First-principles data

H loss from cyclo[CH₂CH₂CH₂CH₂CH₂CH₂CHCH]* to the surface, giving cyclo[CH₂CH₂CH₂CHCH₂CH₂CHCH]* + H*, on Ir(211); harmonic transition-state theory on optB88-vdW//rev-vdW-DF2 (remark: the same calculation in rev-vdW-DF2 missed its lab check on barriers); log10 of the forward rate constant in s⁻¹ (200 °C): 6.7; log10 of the forward rate constant in s⁻¹ (300 °C): 7.8; log10 of the forward rate constant in s⁻¹ (400 °C): 8.6; log10 of the backward rate constant in s⁻¹ (300 °C, per site at unit coverages): 4.5; log10 of the reaction probability per collision from the gas (300 °C): 0.0
POF₃(a) → PF₂O(a) + F(a) on the Mo(110) facet; harmonic transition-state theory on RPBE//rev-vdW-DF2; log10 of the forward rate constant in s⁻¹ (200 °C): 12.7; log10 of the forward rate constant in s⁻¹ (300 °C): 12.7; log10 of the forward rate constant in s⁻¹ (400 °C): 12.7; log10 of the backward rate constant in s⁻¹ (300 °C, per site at unit coverages): -0.7; log10 of the reaction probability per collision from the gas (300 °C): 0.0
dissociation of adsorbed CN into C and N adatoms on Ru(0001) at an initial N coverage of 5.9 nm⁻², 1.02 nm² of surface per periodic cell; harmonic transition-state theory on rev-vdW-DF2 (remark: this method missed its lab check on clean surfaces' barriers); log10 of the forward rate constant in s⁻¹ (200 °C): -11.1; log10 of the forward rate constant in s⁻¹ (300 °C): -7.0; log10 of the forward rate constant in s⁻¹ (400 °C): -4.1; log10 of the backward rate constant in s⁻¹ (300 °C, per site at unit coverages): -1.9
reaction H2* + Cl* → HCl* + H* on Rh(111) precovered with 6.0 I per nm², 1.01 nm² of surface per periodic cell; harmonic transition-state theory on optB88-vdW//rev-vdW-DF2 (remark: the same calculation in rev-vdW-DF2 missed its lab check on clean surfaces' barriers; DFT didn't follow the whole path); log10 of the forward rate constant in s⁻¹ (200 °C, per site at unit coverages): 1.9; log10 of the forward rate constant in s⁻¹ (300 °C, per site at unit coverages): 3.7; log10 of the forward rate constant in s⁻¹ (400 °C, per site at unit coverages): 5.0; log10 of the backward rate constant in s⁻¹ (300 °C, per site at unit coverages): 6.0
the reaction CH2CC* → CHCC* + H* on Co(0001); harmonic transition-state theory on RPBE//rev-vdW-DF2; log10 of the forward rate constant in s⁻¹ (200 °C): 3.6; log10 of the forward rate constant in s⁻¹ (300 °C): 5.2; log10 of the forward rate constant in s⁻¹ (400 °C): 6.4; log10 of the backward rate constant in s⁻¹ (300 °C, per site at unit coverages): 7.2